GaAlN2 in P4/mmm, +1% biaxial strain in the (100) plane by rMS-RPBEl -> strain energy E_s 1.063 meV atom⁻¹, average in-plane stress (tensile positive) 5.604 GPa
YRhAu2 in P4/mmm by GGA-PBEsol -> single-crystal elastic constant C33 209.5 GPa, single-crystal elastic constant C44 82.88 GPa, polycrystalline Poisson's ratio ν (Hill average) 0.349, polycrystalline P-wave velocity 3.996 km s⁻¹, transverse acoustic velocity v_T in polycrystalline form 1.926 km s⁻¹, θ_D from the mean sound velocity 247.8 K
Rb2CaSnO4 in P2/m by r²SCAN+D3(BJ) -> static k value 11.5
TaNiAs in P63/mmc by GGA-PBEsol -> single-crystal elastic constant C33 245.5 GPa, single-crystal elastic constant C44 89.38 GPa, polycrystalline Poisson's ratio ν (Hill average) 0.340, polycrystalline P-wave velocity 5.034 km s⁻¹, transverse acoustic velocity v_T in polycrystalline form 2.478 km s⁻¹, θ_D from the mean sound velocity 341.6 K